Computed values

Co2Cr [Cmcm], biaxial ε∥ = +1%, (001) plane | PET-OMat-S (machine-learned potential) | cell volume per atom: 10.8 A^3/atom
Mg2ZrTiO6 [R3], -1.2% biaxial strain in the (11-20) plane | GGA-PBEsol | cell volume per atom: 10.6 A^3/atom
BiYLa2O4Te2 [Amm2], -1% uniaxial strain parallel to [010] | MACE-MPA-0 (machine-learned potential) | cell volume per atom: 21.1 A^3/atom
Zr2HfS3Te3 [Cm], biaxial ε∥ = -1.2%, (001) plane | r2SCAN+D3(BJ) | cell volume per atom: 26.5 A^3/atom